DFT results

PBE+D3 gives a sheet of Al2SeS (on the lattice of Ga2SeS) an electron affinity of 3.93 eV. DFT-PBE gives a sheet of WMoS4 (+3% uniaxial strain in its plane, at right angles to a shortest lattice vector) an electron affinity of 4.19 eV. DFT-PBE gives an ultrathin sheet of Bi2S3 an electron affinity of 5.36 eV. DFT-PBEsol predicts that an ultrathin sheet of B2PN (+1.6% uniaxial strain along the shortest lattice vector, other dimensions fixed) has an electron affinity of 3.29 eV. DFT-PBEsol gives an ultrathin sheet of SnO (biaxial in-plane strain ε = +1%) an electron affinity of 2.53 eV. PBE+D3 predicts that an ultrathin sheet of As2O3 has an electron affinity of 1.72 eV. DFT-PBE gives an ultrathin sheet of CoCl2 (biaxial in-plane strain ε = +2.4%) an electron affinity of 5.96 eV. DFT (LDA) gives an ultrathin sheet of W3S4Se2 (biaxial in-plane strain ε = -1.2%) (remark: doubtful) an electron affinity of 3.64 eV. DFT-PBEsol gives an ultrathin sheet of Ga2Sb2S3Te3 (remark: doubtful) an electron affinity of 4.56 eV. PW91 predicts that a sheet of PtPdSe2S2 (+0.5% uniaxial strain along a shortest lattice vector) (remark: doubtful) has an electron affinity of 4.53 eV. hybrid DFT (HSE06) gives an ultrathin sheet of GeI2 (lattice parameters set to SnI2 values) an electron affinity of 4.35 eV. DFT (LDA) predicts that an ultrathin sheet of BiSbSe3 (remark: doubtful) has an electron affinity of 5.04 eV. DFT-PBEsol predicts that an ultrathin sheet of PtSe2 has an electron affinity of 4.35 eV. DFT-PBE predicts that an ultrathin sheet of Ge2SSe (biaxial in-plane strain ε = +1.2%) has an electron affinity of 3.38 eV. hybrid DFT (HSE06) predicts that an ultrathin sheet of GeSe (biaxial in-plane strain ε = -0.5%) (remark: doubtful) has an electron affinity of 3.06 eV. PBEsol+U gives a sheet of CrSBr (-2.4% uniaxial strain in its plane, at right angles to a shortest lattice vector) an electron affinity of 5.81 eV.